DFT results

SrLa2Ni9 in R-3m, No. 166, neutral antisite Sr on the La sublattice (Sr(La)), supercell of 36 atoms | DFT (PBEsol) | average outward relaxation of the first-neighbor shell around the defect: 0.015 Å | displacement d_max of the most displaced host atom: 0.048 Å